Calculated properties

r2SCAN on HSE06 geometries gives a complex of Ca substituting for Al and Sc substituting for Al (Ca_Al–Sc_Al) in AlN (charge +1, spin 1, about Cs symmetry, nucleus: Al with 4 N at 1.86 to 1.90 Å, 1.9 Å from the atom with the most spin, mean of 2 alike) (remark: the isotropic part lacks core polarization) an isotropic ²⁷Al HFCC of -11.7 MHz and a ²⁷Al anisotropic hyperfine constant b (A∥ = a + 2b) of 0.30 MHz.